Computed values

r2SCAN meta-GGA run on amorphous In-Ga mixed oxide with a molar In-to-Ga ratio of 2:1, hydroxyl's H at interstitial H (charge -1; with two electrons trapped on metals) (remark: such values missed their lab check, which had only other elements; a learned potential made the glass; most sites may ionize in a larger cell; some sites aren't minima in HSE06; some sites include a lasting rearrangement of the glass; most sites are probably less stable than at charge +1) finished: size of the quadrupole coupling C_Q of ²H (mean over 33 sites) = 0.241 MHz, size of the quadrupole coupling C_Q of ²H (lowest of 33 sites) = 0.156 MHz, size of the quadrupole coupling C_Q of ²H (highest of 33 sites) = 0.296 MHz, scatter (1σ) of the size of the quadrupole coupling C_Q of ²H (over 33 sites) = 0.041 MHz, size of the quadrupole coupling C_Q of ²H (mean over the 5 sites where its O is bonded to 2 In) = 0.271 MHz, size of the quadrupole coupling C_Q of ²H (mean over the 10 sites where its O is bonded to 2 In and 1 Ga) = 0.232 MHz